With r²SCAN, we obtain for monoclinic GaIn$_2$Te$_2$S$_2$ [Pm, monoclinic] (+2% [100] uniaxial strain) a N(E) within ~0.4 eV of E$_F$ of 0.245 states/eV per atom.

With PBE, we obtain for Ta2VNbO10 [Amm2] (at 5 GPa) a computed lowest direct bandgap of 2.018 eV.

Calculations on tetragonal NiC$_3$P$_4$ [I$\bar{4}$2m, tetragonal] with MACE-MPA-0 (machine-learned potential) yield a c$_{44}$ of 23.87 GPa.

Calculations on orthorhombic KScSn$_2$O$_6$ (potassium scandium tin oxide) [Pmm2, orthorhombic] with MACE-MPA-0 (machine-learned potential) (remark: without LO-TO splitting) yield a maximum zone-center phonon frequency (no LO-TO splitting) of 696 cm-1.